DFT results

rev-vdW-DF2 predicts that an ultrathin sheet of BaSiCS (remark: doubtful) has a WF of 5.39 eV.

r2SCAN+rVV10 gives W2SSeTe2 in P3m1 (at 2 GPa) a relative volume change of -3.932 %.

PET-OMAD-S (machine-learned potential) gives Li$_4$Au$_2$SnPb intermetallic in R3m, no. 160 a modulus of rigidity (Hill average) of 18.52 GPa, a polycrystalline Young's modulus (Hill) of 50.19 GPa, an elastic constant C$_{11}$ of 101.5 GPa, an elastic constant C$_{12}$ of 41.63 GPa, an elastic constant C$_{13}$ of 31.23 GPa and an elastic constant C$_{33}$ of 107.6 GPa.

DFT (PBEsol) gives InGaN2 in P3m1 (+1.5% biaxial strain in the (11-20) plane) a volume of 13.6 Å³ per atom.